Relaxed structures from a DFT study of a neutral In atom on Ge's site in Cl-covered Ge(110)

They can include metastable forms and reference structures, such as a clean host or a free molecule. Learned potentials proposed many of the starting structures, and made any amorphous part.

A slab (Cl12Ge107H12In, net moment 1 μB), relaxed in r2SCAN+rVV10 with the first 24 atoms held:
132
Lattice="12.0007 0 0 0 11.3144 0 0 0 32.5" pbc="T T F"
H 0 0.889 6
H 4 0.889 6
H 8.001 0.889 6
H 2 3.354 6
H 6 3.354 6
H 10.001 3.354 6
H 0 6.546 6
H 4 6.546 6
H 8.001 6.546 6
H 2 9.011 6
H 6 9.011 6
H 10.001 9.011 6
Ge 0 0 7.257
Ge 4 0 7.257
Ge 8.001 0 7.257
Ge 2 4.243 7.257
Ge 6 4.243 7.257
Ge 10.001 4.243 7.257
Ge 0 5.657 7.257
Ge 4 5.657 7.257
Ge 8.001 5.657 7.257
Ge 2 9.9 7.257
Ge 6 9.9 7.257
Ge 10.001 9.9 7.257
Ge 0 1.414 9.24
Ge 4 1.416 9.239
Ge 8.001 1.414 9.24
Ge 2 2.827 9.236
Ge 6.001 2.827 9.236
Ge 10.001 2.826 9.234
Ge 0 7.072 9.24
Ge 4 7.071 9.24
Ge 8.001 7.072 9.24
Ge 2 8.483 9.233
Ge 6 8.483 9.233
Ge 10.001 8.484 9.236
Ge 0 0.001 11.238
Ge 4 0.002 11.235
Ge 8 0.001 11.238
Ge 2 4.241 11.228
Ge 6.001 4.241 11.228
Ge 10.001 4.241 11.224
Ge -0.001 5.656 11.236
Ge 4 5.656 11.236
Ge 8.001 5.656 11.236
Ge 2.001 9.9 11.22
Ge 6 9.9 11.22
Ge 10.001 9.9 11.227
Ge 0 1.413 13.243
Ge 4 1.414 13.239
Ge 8 1.413 13.243
Ge 2 2.83 13.226
Ge 6.001 2.831 13.227
Ge 10.001 2.828 13.219
Ge 0 7.07 13.238
Ge 4 7.067 13.238
Ge 8 7.069 13.238
Ge 2.001 8.484 13.21
Ge 6 8.484 13.211
Ge 10.001 8.486 13.222
Ge 0.001 0 15.25
Ge 8 0 15.25
Ge 2 4.244 15.223
Ge 6.001 4.244 15.223
Ge 10.001 4.247 15.209
Ge -0.001 5.661 15.247
Ge 8.001 5.661 15.248
Ge 2 9.897 15.199
Ge 6.001 9.897 15.199
Ge 10 9.899 15.216
Ge 4 11.312 15.242
Ge 4 5.66 15.251
Ge 4 1.414 17.249
Ge 2.001 2.828 17.215
Ge 6 2.828 17.216
Ge 10.001 2.83 17.195
Ge 1.999 8.48 17.183
Ge 6.002 8.48 17.183
Ge 10.001 8.491 17.211
Ge 8.003 1.418 17.258
Ge 11.998 1.418 17.258
Ge 4 7.066 17.265
Ge 8.004 7.067 17.263
Ge 11.997 7.067 17.263
Ge 1.989 9.926 19.139
Ge 6.012 9.925 19.139
Ge 2.006 4.242 19.203
Ge 5.995 4.242 19.205
Ge 10.001 4.225 19.188
Ge 10 9.918 19.193
Ge 0.002 0.02 19.287
Ge 4.001 0.003 19.263
Ge 7.998 0.02 19.287
Ge 8.002 5.64 19.274
Ge 11.999 5.641 19.273
Ge 4 5.66 19.291
Ge 2.008 8.453 21.049
Ge 5.993 8.453 21.049
Ge 10 2.773 21.145
Ge 10 8.447 21.128
Ge 2.016 2.862 21.204
Ge 5.984 2.862 21.206
Ge 0.032 1.424 21.329
Ge 4 1.441 21.271
Ge 7.968 1.424 21.329
Ge 0.006 7.069 21.282
Ge 4 7.082 21.298
Ge 7.995 7.068 21.283
Ge 2.02 9.86 22.999
Ge 5.98 9.859 22.999
Ge 10 4.213 23.065
Ge 10.001 9.877 23.064
Ge 2.099 4.273 23.18
Ge 5.899 4.273 23.183
Ge 0.02 5.543 23.238
Ge 7.979 5.543 23.24
Ge 4 11.222 23.205
Ge 0.015 11.186 23.276
Ge 7.986 11.185 23.275
In 4 6.091 23.778
Cl 2.166 8.441 24.65
Cl 5.834 8.439 24.65
Cl 1.854 2.872 24.797
Cl 6.147 2.876 24.803
Cl 10.002 2.89 24.757
Cl 10 8.607 24.79
Cl 4.002 0.399 25.3
Cl 8.035 6.081 25.327
Cl 11.967 6.081 25.325
Cl 0.009 0.301 25.387
Cl 7.991 0.302 25.385
Cl 3.997 5.979 26.12

A slab (Cl12Ge107H12In), relaxed in r2SCAN+rVV10 with the first 24 atoms held:
132
Lattice="12.0007 0 0 0 11.3144 0 0 0 32.5" pbc="T T F"
H 0 0.889 6
H 4 0.889 6
H 8.001 0.889 6
H 2 3.354 6
H 6 3.354 6
H 10.001 3.354 6
H 0 6.546 6
H 4 6.546 6
H 8.001 6.546 6
H 2 9.011 6
H 6 9.011 6
H 10.001 9.011 6
Ge 0 0 7.257
Ge 4 0 7.257
Ge 8.001 0 7.257
Ge 2 4.243 7.257
Ge 6 4.243 7.257
Ge 10.001 4.243 7.257
Ge 0 5.657 7.257
Ge 4 5.657 7.257
Ge 8.001 5.657 7.257
Ge 2 9.9 7.257
Ge 6 9.9 7.257
Ge 10.001 9.9 7.257
Ge -0.001 1.414 9.241
Ge 3.999 1.414 9.24
Ge 8 1.414 9.24
Ge 2 2.826 9.234
Ge 6.001 2.826 9.235
Ge 10.001 2.827 9.235
Ge -0.001 7.071 9.241
Ge 4 7.072 9.238
Ge 8 7.071 9.241
Ge 2 8.485 9.236
Ge 6 8.485 9.236
Ge 10.001 8.484 9.235
Ge 0 0.002 11.239
Ge 4 0.003 11.238
Ge 8.001 0.002 11.239
Ge 1.999 4.24 11.226
Ge 5.998 4.24 11.226
Ge 10 4.241 11.227
Ge 0.002 5.657 11.238
Ge 4 5.658 11.233
Ge 8.001 5.657 11.238
Ge 1.998 9.9 11.229
Ge 5.999 9.901 11.227
Ge 9.999 9.899 11.226
Ge 3.997 1.411 13.245
Ge 7.998 1.412 13.245
Ge 11.999 1.411 13.247
Ge 2.001 2.831 13.224
Ge 6.001 2.831 13.224
Ge 10.002 2.83 13.225
Ge 0.001 7.068 13.242
Ge 3.998 7.068 13.235
Ge 7.994 7.071 13.241
Ge 2.002 8.489 13.225
Ge 5.999 8.489 13.221
Ge 10.003 8.481 13.218
Ge 1.998 4.243 15.22
Ge 5.994 4.242 15.219
Ge 9.995 4.254 15.211
Ge 4.001 5.669 15.246
Ge 1.997 9.892 15.228
Ge 5.997 9.893 15.223
Ge 9.998 9.889 15.212
Ge 0.004 5.666 15.256
Ge 7.998 5.667 15.252
Ge 4.002 11.313 15.252
Ge 8.007 11.308 15.251
Ge 11.999 11.311 15.254
Ge 1.991 2.816 17.201
Ge 6.016 2.81 17.197
Ge 10.001 2.849 17.2
Ge 2.007 8.483 17.224
Ge 5.996 8.481 17.216
Ge 10.001 8.49 17.211
Ge 3.995 1.409 17.263
Ge 8.012 1.411 17.256
Ge 11.977 1.419 17.259
Ge 3.995 7.044 17.278
Ge 7.995 7.07 17.272
Ge 11.997 7.071 17.274
Ge 2.002 4.231 19.176
Ge 5.99 4.225 19.171
Ge 9.997 4.249 19.195
Ge 1.967 9.927 19.192
Ge 6.011 9.922 19.186
Ge 9.994 9.914 19.192
Ge 8.009 0.029 19.295
Ge 11.991 0.034 19.29
Ge 4.01 5.63 19.284
Ge 0.014 5.656 19.292
Ge 7.992 5.652 19.287
Ge 3.998 11.312 19.279
Ge 6.084 8.528 21.142
Ge 10.007 8.453 21.126
Ge 2.007 2.826 21.156
Ge 5.992 2.831 21.161
Ge 9.999 2.816 21.156
Ge 1.929 8.539 21.154
Ge 3.995 1.429 21.285
Ge 7.987 1.432 21.341
Ge 11.996 1.431 21.342
Ge 8.004 7.092 21.297
Ge 11.993 7.095 21.301
In 3.989 7.065 21.476
Ge 9.997 4.268 23.077
Ge 1.966 9.932 23.107
Ge 6.004 9.919 23.096
Ge 9.996 9.882 23.06
Ge 2.021 4.192 23.155
Ge 5.977 4.191 23.166
Ge 3.992 11.245 23.247
Ge 0.031 5.568 23.253
Ge 7.971 5.571 23.253
Ge 8.017 11.233 23.334
Ge 11.972 11.249 23.347
Ge 4.006 5.522 23.56
Cl 10.01 8.541 24.737
Cl 1.733 2.798 24.766
Cl 6.291 2.801 24.774
Cl 9.999 2.95 24.774
Cl 2.096 8.578 24.775
Cl 5.903 8.574 24.772
Cl 4.001 0.486 25.328
Cl 0.019 6.074 25.349
Cl 7.965 6.083 25.349
Cl 8.121 0.302 25.453
Cl 11.836 0.324 25.464
Cl 3.98 5.874 25.681

A slab (Cl12Ge107H12In), relaxed in r2SCAN+rVV10 with the first 24 atoms held:
132
Lattice="12.0007 0 0 0 11.3144 0 0 0 32.5" pbc="T T F"
H 0 0.889 6
H 4 0.889 6
H 8.001 0.889 6
H 2 3.354 6
H 6 3.354 6
H 10.001 3.354 6
H 0 6.546 6
H 4 6.546 6
H 8.001 6.546 6
H 2 9.011 6
H 6 9.011 6
H 10.001 9.011 6
Ge 0 0 7.257
Ge 4 0 7.257
Ge 8.001 0 7.257
Ge 2 4.243 7.257
Ge 6 4.243 7.257
Ge 10.001 4.243 7.257
Ge 0 5.657 7.257
Ge 4 5.657 7.257
Ge 8.001 5.657 7.257
Ge 2 9.9 7.257
Ge 6 9.9 7.257
Ge 10.001 9.9 7.257
Ge 4 1.413 9.242
Ge 8.001 1.414 9.241
Ge 12 1.414 9.24
Ge 2.001 2.825 9.235
Ge 6.002 2.826 9.236
Ge 10.001 2.828 9.237
Ge 0 7.072 9.241
Ge 4 7.074 9.233
Ge 7.999 7.073 9.24
Ge 2.001 8.487 9.236
Ge 6.001 8.487 9.236
Ge 10.001 8.485 9.236
Ge 0 0.003 11.239
Ge 4.003 0.003 11.243
Ge 8.003 0.004 11.241
Ge 2.001 4.239 11.225
Ge 5.998 4.24 11.228
Ge 9.998 4.249 11.225
Ge 0.006 5.658 11.237
Ge 4.002 5.659 11.223
Ge 7.998 5.66 11.237
Ge 1.998 9.9 11.229
Ge 6.001 9.9 11.229
Ge 10 9.898 11.23
Ge 3.999 1.416 13.248
Ge 8.003 1.421 13.243
Ge 11.992 1.424 13.238
Ge 2.003 2.835 13.228
Ge 6.003 2.837 13.234
Ge 10.002 2.845 13.223
Ge 0.004 7.063 13.245
Ge 4 7.064 13.222
Ge 7.996 7.064 13.247
Ge 2.005 8.488 13.226
Ge 6.002 8.487 13.226
Ge 10.006 8.473 13.218
Ge 11.984 0.006 15.237
Ge 2.005 4.245 15.227
Ge 5.994 4.244 15.235
Ge 10 4.241 15.229
Ge 4.006 5.684 15.241
Ge 1.981 9.922 15.208
Ge 6.012 9.913 15.213
Ge 10 9.875 15.214
Ge 8.027 11.31 15.24
Ge 4.005 0.005 15.258
Ge 0.007 5.66 15.262
Ge 8.003 5.66 15.261
Ge 1.99 2.807 17.205
Ge 6.039 2.804 17.212
Ge 10.009 2.825 17.224
Ge 3.987 7.116 17.217
Ge 2.002 8.513 17.19
Ge 6.003 8.503 17.196
Ge 10.004 8.479 17.221
Ge 4.006 1.415 17.272
Ge 8.015 1.382 17.26
Ge 11.99 1.387 17.264
Ge 0.006 7.07 17.276
Ge 7.988 7.066 17.278
Ge 1.915 4.178 19.188
Ge 6.064 4.179 19.197
Ge 9.996 4.25 19.205
Ge 2.009 9.893 19.208
Ge 5.992 9.891 19.206
Ge 10.001 9.899 19.208
Ge 4.008 0.003 19.291
Ge 8.009 5.639 19.291
Ge 11.999 5.644 19.291
Ge 0.014 11.31 19.307
Ge 8.005 11.309 19.308
In 4.007 5.68 19.367
Ge 1.994 2.799 21.159
Ge 6.042 2.795 21.166
Ge 10.009 2.805 21.16
Ge 2.005 8.507 21.208
Ge 6.002 8.494 21.197
Ge 10.008 8.455 21.16
Ge 4.011 1.439 21.299
Ge 11.995 1.409 21.343
Ge 0.015 7.085 21.304
Ge 7.988 7.085 21.299
Ge 8.018 1.399 21.351
Ge 3.991 7.149 21.484
Ge 2.027 4.256 23.087
Ge 5.986 4.258 23.091
Ge 10.003 4.256 23.086
Ge 1.988 9.948 23.134
Ge 6.015 9.933 23.124
Ge 10.009 9.869 23.117
Ge 0.017 5.573 23.258
Ge 7.997 5.581 23.258
Ge 8.035 11.227 23.33
Ge 11.98 11.247 23.333
Ge 4.009 11.263 23.274
Ge 4.008 5.628 23.394
Cl 1.96 2.938 24.784
Cl 6.062 2.957 24.799
Cl 10 2.995 24.82
Cl 2.065 8.629 24.828
Cl 5.947 8.619 24.822
Cl 10.031 8.592 24.838
Cl 7.984 6.093 25.349
Cl 8.054 0.423 25.42
Cl 11.927 0.432 25.426
Cl 4.011 0.462 25.367
Cl 0.033 6.08 25.351
Cl 3.995 5.994 25.517

A slab (Cl12Ge107H12In), relaxed in r2SCAN+rVV10 with the first 24 atoms held:
132
Lattice="12.0007 0 0 0 11.3144 0 0 0 32.5" pbc="T T F"
H 0 0.889 6
H 4 0.889 6
H 8.001 0.889 6
H 2 3.354 6
H 6 3.354 6
H 10.001 3.354 6
H 0 6.546 6
H 4 6.546 6
H 8.001 6.546 6
H 2 9.011 6
H 6 9.011 6
H 10.001 9.011 6
Ge 0 0 7.257
Ge 4 0 7.257
Ge 8.001 0 7.257
Ge 2 4.243 7.257
Ge 6 4.243 7.257
Ge 10.001 4.243 7.257
Ge 0 5.657 7.257
Ge 4 5.657 7.257
Ge 8.001 5.657 7.257
Ge 2 9.9 7.257
Ge 6 9.9 7.257
Ge 10.001 9.9 7.257
Ge 3.999 1.414 9.243
Ge 8.001 1.413 9.241
Ge 11.999 1.413 9.242
Ge 1.999 2.828 9.237
Ge 6.003 2.828 9.237
Ge 10.001 2.829 9.238
Ge 0.002 7.071 9.24
Ge 3.999 7.074 9.228
Ge 7.996 7.073 9.24
Ge 2.001 8.488 9.238
Ge 6 8.488 9.236
Ge 10.002 8.478 9.232
Ge 4.002 0 11.243
Ge 2 4.242 11.23
Ge 5.997 4.242 11.23
Ge 9.997 4.258 11.222
Ge 0.005 5.665 11.243
Ge 4.001 5.665 11.216
Ge 7.997 5.667 11.241
Ge 1.998 9.895 11.237
Ge 5.999 9.896 11.235
Ge 10 9.885 11.226
Ge 8.011 11.306 11.234
Ge 11.997 11.309 11.237
Ge 3.997 1.411 13.249
Ge 8.019 1.412 13.227
Ge 11.974 1.421 13.228
Ge 1.989 2.816 13.218
Ge 6.021 2.808 13.214
Ge 10.002 2.858 13.219
Ge 3.996 7.049 13.225
Ge 2.008 8.488 13.24
Ge 5.996 8.487 13.235
Ge 10.002 8.49 13.235
Ge 0 7.073 13.254
Ge 7.995 7.072 13.254
Ge 8.016 0.031 15.25
Ge 11.988 0.037 15.244
Ge 1.998 4.225 15.205
Ge 6 4.216 15.199
Ge 9.998 4.255 15.23
Ge 4.013 5.611 15.189
Ge 1.963 9.928 15.222
Ge 6.015 9.923 15.221
Ge 9.995 9.905 15.233
Ge 3.998 0.003 15.261
Ge 0.016 5.667 15.269
Ge 7.994 5.664 15.266
Ge 2.01 2.843 17.226
Ge 5.996 2.844 17.227
Ge 10.004 2.841 17.223
Ge 10.008 8.485 17.222
Ge 1.937 8.559 17.217
Ge 6.086 8.556 17.217
Ge 3.996 1.413 17.275
Ge 7.991 1.423 17.284
Ge 11.997 1.422 17.284
In 3.994 7.055 17.315
Ge 8.005 7.088 17.277
Ge 11.993 7.093 17.277
Ge 1.999 4.227 19.241
Ge 9.998 4.256 19.21
Ge 1.963 9.93 19.207
Ge 6.014 9.924 19.209
Ge 9.994 9.909 19.206
Ge 3.997 -0.001 19.292
Ge 8.014 0.026 19.322
Ge 11.988 0.031 19.327
Ge 5.998 4.218 19.251
Ge 0.015 5.662 19.292
Ge 7.994 5.659 19.294
Ge 4.012 5.601 19.435
Ge 1.986 2.795 21.19
Ge 6.025 2.788 21.199
Ge 10.001 2.834 21.183
Ge 2.006 8.466 21.152
Ge 5.997 8.464 21.155
Ge 10.003 8.463 21.158
Ge 3.998 1.428 21.306
Ge 0.002 7.083 21.31
Ge 7.995 7.083 21.31
Ge 8.021 1.42 21.355
Ge 11.975 1.431 21.352
Ge 3.996 7.071 21.389
Ge 2.009 4.248 23.119
Ge 5.989 4.248 23.123
Ge 9.996 4.269 23.115
Ge 2 9.899 23.09
Ge 5.997 9.898 23.092
Ge 10.003 9.876 23.11
Ge 0.009 5.585 23.281
Ge 7.99 5.589 23.284
Ge 4.001 11.236 23.26
Ge 8.012 11.212 23.301
Ge 11.994 11.22 23.297
Ge 4 5.601 23.368
Cl 1.964 2.968 24.84
Cl 6.044 2.975 24.85
Cl 10.001 2.973 24.825
Cl 2.043 8.608 24.806
Cl 5.954 8.608 24.808
Cl 10.013 8.597 24.83
Cl 3.997 0.441 25.349
Cl 8.008 0.406 25.391
Cl 11.984 0.407 25.389
Cl 0.016 6.089 25.376
Cl 7.977 6.098 25.377
Cl 3.994 6.034 25.477

A slab (Cl12Ge107H12In), relaxed in r2SCAN+rVV10 with the first 24 atoms held:
132
Lattice="12.0007 0 0 0 11.3144 0 0 0 32.5" pbc="T T F"
H 0 0.889 6
H 4 0.889 6
H 8.001 0.889 6
H 2 3.354 6
H 6 3.354 6
H 10.001 3.354 6
H 0 6.546 6
H 4 6.546 6
H 8.001 6.546 6
H 2 9.011 6
H 6 9.011 6
H 10.001 9.011 6
Ge 0 0 7.257
Ge 4 0 7.257
Ge 8.001 0 7.257
Ge 2 4.243 7.257
Ge 6 4.243 7.257
Ge 10.001 4.243 7.257
Ge 0 5.657 7.257
Ge 4 5.657 7.257
Ge 8.001 5.657 7.257
Ge 2 9.9 7.257
Ge 6 9.9 7.257
Ge 10.001 9.9 7.257
Ge 3.999 1.414 9.244
Ge 8.017 1.416 9.232
Ge 11.98 1.422 9.23
Ge 1.987 2.814 9.229
Ge 6.019 2.809 9.226
Ge 10.002 2.848 9.239
Ge 0.001 7.074 9.245
Ge 3.998 7.057 9.23
Ge 7.997 7.074 9.246
Ge 2.005 8.489 9.246
Ge 5.998 8.487 9.244
Ge 10.002 8.488 9.242
Ge 3.998 0.002 11.247
Ge 8.016 0.027 11.238
Ge 11.988 0.032 11.233
Ge 2 4.226 11.21
Ge 5.999 4.22 11.206
Ge 10 4.259 11.239
Ge 4.012 5.612 11.178
Ge 1.965 9.927 11.231
Ge 6.017 9.922 11.23
Ge 9.997 9.902 11.241
Ge 0.017 5.669 11.253
Ge 7.993 5.666 11.251
Ge 2.009 2.846 13.237
Ge 5.997 2.846 13.237
Ge 10.004 2.846 13.238
Ge 10.008 8.485 13.239
Ge 1.936 8.565 13.238
Ge 6.087 8.563 13.238
Ge 3.997 1.415 13.254
Ge 7.994 1.424 13.26
Ge 11.997 1.424 13.26
In 3.995 7.064 13.282
Ge 8.005 7.09 13.257
Ge 11.995 7.094 13.256
Ge 9.999 4.257 15.237
Ge 1.963 9.93 15.239
Ge 6.017 9.925 15.242
Ge 9.996 9.906 15.234
Ge 3.999 0.005 15.266
Ge 8.017 0.032 15.29
Ge 11.988 0.038 15.295
Ge 1.999 4.224 15.264
Ge 6.001 4.216 15.272
Ge 0.017 5.669 15.263
Ge 7.994 5.666 15.265
Ge 4.014 5.606 15.386
Ge 1.99 2.815 17.248
Ge 10.004 2.857 17.243
Ge 2.009 8.489 17.22
Ge 5.998 8.488 17.226
Ge 10.004 8.49 17.228
Ge 3.999 1.411 17.283
Ge 8.021 1.412 17.316
Ge 11.976 1.422 17.315
Ge 6.024 2.807 17.253
Ge 0.002 7.074 17.282
Ge 3.998 7.052 17.341
Ge 7.995 7.073 17.282
Ge 2.002 4.249 19.223
Ge 5.997 4.247 19.224
Ge 9.998 4.263 19.227
Ge 2 9.899 19.21
Ge 6 9.9 19.214
Ge 10.001 9.889 19.225
Ge 4.003 -0.001 19.302
Ge 0.007 5.665 19.305
Ge 7.998 5.666 19.308
Ge 8.012 11.304 19.322
Ge 11.999 11.307 19.319
Ge 4.003 5.665 19.362
Ge 2.002 2.814 21.182
Ge 6.004 2.813 21.182
Ge 10.004 2.812 21.176
Ge 2.005 8.471 21.176
Ge 6.001 8.471 21.179
Ge 10.005 8.459 21.183
Ge 0.001 1.427 21.329
Ge 4 1.429 21.315
Ge 8.002 1.427 21.33
Ge 0.006 7.083 21.325
Ge 7.996 7.085 21.325
Ge 4.001 7.087 21.369
Ge 2.006 4.248 23.121
Ge 5.997 4.248 23.121
Ge 10.002 4.248 23.11
Ge 2 9.91 23.107
Ge 6.002 9.911 23.109
Ge 10.002 9.903 23.112
Ge 0.005 5.579 23.285
Ge 4.002 5.588 23.329
Ge 8.001 5.58 23.284
Ge 0 11.24 23.293
Ge 4.002 11.243 23.278
Ge 8.005 11.239 23.293
Cl 1.988 2.977 24.849
Cl 6.021 2.978 24.849
Cl 10.003 2.98 24.839
Cl 2.022 8.63 24.828
Cl 5.985 8.631 24.832
Cl 10.005 8.642 24.846
Cl 3.999 0.444 25.368
Cl 8.007 0.431 25.385
Cl 11.996 0.432 25.384
Cl 4.001 6.074 25.425
Cl 8.001 6.1 25.373
Cl 11.999 6.099 25.373

A slab (Cl11Ge107H12In), relaxed in r2SCAN+rVV10 with the first 24 atoms held:
131
Lattice="12.0007 0 0 0 11.3144 0 0 0 32.5" pbc="T T F"
H 0 0.889 6
H 4 0.889 6
H 8.001 0.889 6
H 2 3.354 6
H 6 3.354 6
H 10.001 3.354 6
H 0 6.546 6
H 4 6.546 6
H 8.001 6.546 6
H 2 9.011 6
H 6 9.011 6
H 10.001 9.011 6
Ge 0 0 7.257
Ge 4 0 7.257
Ge 8.001 0 7.257
Ge 2 4.243 7.257
Ge 6 4.243 7.257
Ge 10.001 4.243 7.257
Ge 0 5.657 7.257
Ge 4 5.657 7.257
Ge 8.001 5.657 7.257
Ge 2 9.9 7.257
Ge 6 9.9 7.257
Ge 10.001 9.9 7.257
Ge -0.001 1.415 9.24
Ge 4 1.417 9.239
Ge 8.002 1.415 9.24
Ge 1.999 2.827 9.238
Ge 6.002 2.827 9.238
Ge 10.001 2.827 9.234
Ge 0 7.071 9.241
Ge 4 7.072 9.234
Ge 8 7.071 9.241
Ge 2 8.484 9.232
Ge 6.001 8.484 9.232
Ge 10.001 8.484 9.237
Ge 4 0.005 11.237
Ge 8.002 0.002 11.237
Ge 11.999 0.002 11.237
Ge 1.999 4.239 11.233
Ge 6.002 4.239 11.233
Ge 10.001 4.242 11.225
Ge 0 5.656 11.238
Ge 4 5.652 11.222
Ge 8 5.656 11.237
Ge 2 9.904 11.218
Ge 6 9.904 11.218
Ge 10.001 9.9 11.23
Ge 4 1.414 13.246
Ge 8.003 1.412 13.243
Ge 11.998 1.412 13.243
Ge 1.997 2.828 13.236
Ge 6.003 2.828 13.236
Ge 10 2.83 13.221
Ge 0.002 7.072 13.238
Ge 4 7.07 13.21
Ge 7.998 7.073 13.237
Ge 2.001 8.486 13.204
Ge 5.999 8.486 13.203
Ge 10.001 8.484 13.226
Ge 1.998 4.245 15.234
Ge 6.003 4.245 15.234
Ge 10.001 4.258 15.205
Ge 0.001 5.666 15.248
Ge 4 5.656 15.206
Ge 8 5.667 15.248
Ge 1.998 9.895 15.195
Ge 6.002 9.896 15.195
Ge 10.001 9.892 15.227
Ge 4 11.309 15.248
Ge 8.002 11.308 15.246
Ge 11.999 11.308 15.246
Ge 8.011 1.422 17.246
Ge 11.99 1.422 17.246
Ge 1.995 2.823 17.231
Ge 6.005 2.823 17.231
Ge 10 2.835 17.182
Ge 4 7.065 17.199
Ge 1.997 8.48 17.179
Ge 6.003 8.48 17.178
Ge 10.001 8.493 17.234
Ge 4 1.417 17.256
Ge 8.006 7.063 17.272
Ge 11.995 7.062 17.273
Ge 1.977 9.952 19.119
Ge 6.023 9.952 19.119
Ge 1.999 4.219 19.238
Ge 6.001 4.219 19.238
Ge 10 4.19 19.202
Ge 4 5.62 19.172
Ge 10.001 9.927 19.221
Ge 4 0.018 19.277
Ge 8.002 0.04 19.279
Ge 11.999 0.041 19.279
Ge 8.01 5.618 19.276
Ge 11.99 5.618 19.277
Ge 1.979 8.444 20.99
Ge 6.02 8.444 20.989
Ge 3.999 7.128 21.058
Ge 10 2.73 21.167
Ge 10 8.439 21.151
Ge 0.061 1.414 21.346
Ge 4 1.442 21.313
Ge 7.939 1.411 21.347
Ge 2.031 2.888 21.297
Ge 5.97 2.886 21.296
Ge 8.006 7.043 21.283
Ge 11.994 7.042 21.285
Ge 2.041 9.779 22.983
Ge 5.956 9.778 22.982
Ge 10.001 4.188 23.07
Ge 10 9.868 23.096
Ge 3.999 11.167 23.208
Ge 2.036 4.336 23.294
Ge 5.968 4.334 23.292
Ge 8.034 5.533 23.261
Ge 11.969 5.532 23.263
Ge 0.042 11.137 23.276
Ge 7.955 11.134 23.278
In 4.003 6.032 23.38
Cl 2.265 8.249 24.575
Cl 5.725 8.245 24.573
Cl 9.997 2.844 24.755
Cl 10.006 8.683 24.881
Cl 1.93 2.99 24.973
Cl 6.074 2.988 24.97
Cl 4 0.359 25.301
Cl 8.117 6.117 25.347
Cl 0.106 0.313 25.371
Cl 7.893 0.308 25.374
Cl 11.883 6.111 25.35
